{"formula": "NaIrSe2", "sg": "Fd-3m", "case": "temperature: 300", "xc": "PET-OMAD, anharmonic (SCPH), on a structure that the potential relaxed and DFT didn't", "lowest static phonon frequency in the supercell at 300 K (SCPH, machine-learned potential) [1/cm]": 37, "static ω of the softest cell-doubling phonon (T = 300 K, SCPH, ML potential) [1/cm]": 37, "SCPH anharmonicity parameter σ at T = 300 K with quantum nuclear motion, using a machine-learning interatomic potential": 0.21, "F_vib(300 K, SCPH, MLIP) [meV atom⁻¹]": -24.1, "dynamical stabilization temperature (SCPH, machine-learned potential) [K]": 0.0, "lattice anharmonicity σ at 300 K (SCPH with a machine-learned force field, zero-point effects omitted)": 0.20}